{"formula": "α-cristobalite SiO2(101) with a single-silanol density of 4.9 nm⁻²", "case": "reaction O-H* + SiMe4 → O-SiMe3* + CH4 (first ligand exchange), 1.63 nm² supercell", "xc": "HSE06-D3(BJ)//r2SCAN+rVV10 with a CCSD(T) cluster correction", "remark": "not checked against measurements", "reactant Ead (negative for exothermic adsorption) [eV]": -0.47, "final-state energy with the by-product desorbed, referenced to the isolated reactants [eV]": -1.69, "energy of reaction with all products still adsorbed, relative to the isolated reactants [eV]": -1.89, "desorption energy of the gaseous byproduct [eV]": 0.19}